orthorhombic MnCu6Ga intermetallic (Amm2, orthorhombic), cadmium substituting for gallium, 1 in every 4 substituted by DFT (PBEsol) -> length of lattice vector a 4.227 Å, unit cell dimension b 5.146 Å, unit cell dimension c 8.917 Å, average nearest-neighbor distance at the 12-coordinate dopant site 2.635 Å, relative change in volume per atom 1.418 %
tetragonal yttrium silver selenide (YAgSe2) (P-421m, tetragonal) by DFT (PBEsol) -> second-order elastic constant C13 43.90 GPa, second-order elastic constant C33 76.49 GPa, second-order elastic constant C44 30.20 GPa, ν_VRH 0.288
orthorhombic calcium aluminum silicide (Ca4Al3Si) (Pmm2, orthorhombic), neutral interstitial aluminum, 32-atom host supercell by r2SCAN meta-GGA -> maximum atomic displacement in the host lattice 0.355 Å
tetragonal stannic sulfide (I41/amd, tetragonal), iron substituting for tin, 1 in every 8 substituted by r2SCAN meta-GGA -> substitution energy E_sub 0.94 eV
orthorhombic bismuth aluminum oxide (BiAlO3) (Pnma, orthorhombic), (100) slab, d_slab = 8.1 Å by SevenNet-l3i5 (machine-learned potential) -> surface energy σ 0.85 J m-2
cubic Mg2AuAg intermetallic (Fm-3m, cubic), (110) slab, d_slab = 11.5 Å by r2SCAN meta-GGA -> vacuum work function 4.08 eV
trigonal La2Au6Al intermetallic (P-3m1, trigonal), (11-20) slab, d_slab = 6.3 Å by HSE06 hybrid DFT -> vacuum work function 4.18 eV
cubic La5Ru3Ga2 intermetallic (I213, cubic), aluminum substituting for gallium, 1 in every 8 substituted by HSE06 hybrid DFT -> substitution energy E_sub 0.17 eV
(001)-oriented monoclinic MoRb2O2S2 surface (C2/c, monoclinic), d_slab = 4.2 Å by r2SCAN meta-GGA -> computed minimum vertical band gap 2.938 eV
Zr2S3Se (Pmn21) by r2SCAN+D3(BJ) -> electron effective mass m* 0.73 m₀
tetragonal DyAgAu4 intermetallic (I-4m2, tetragonal) by SevenNet-l3i5 (machine-learned potential) -> cell volume per atom 20.3 Å^3/atom
cubic zirconium ruthenium antimonide (ZrRuSb) (F-43m, cubic), germanium substituting for antimony, 1 in every 8 substituted by SG4 -> substitution energy E_sub 0.89 eV
monoclinic disilver carbonate (P21/m, monoclinic), cobalt substituting for carbon, 1 in every 6 substituted by r2SCANh (remark: doubtful) -> total spin magnetic moment of the cell 4.985 μB
rhombohedral MgScPd4Sn2 intermetallic (R-3m, rhombohedral) by DFT (PBEsol) -> density of states within about 0.2 eV of the Fermi energy 0.433 states/eV per atom, polycrystalline shear modulus in the Voigt-Reuss-Hill approximation 39.41 GPa, aggregate Young's modulus Y (VRH) 107.7 GPa, second-order elastic constant C11 207.1 GPa, second-order elastic constant C12 106.7 GPa, second-order elastic constant C13 89.52 GPa
AuSnSb (P3m1) by r2SCAN meta-GGA -> density of states within about 0.4 eV of the Fermi energy 0.511 states/eV per atom
orthorhombic barium iridium oxide (Ba2IrO3) (Immm, orthorhombic), (010) slab, d_slab = 8.0 Å by HSE06 hybrid DFT -> vacuum work function 2.04 eV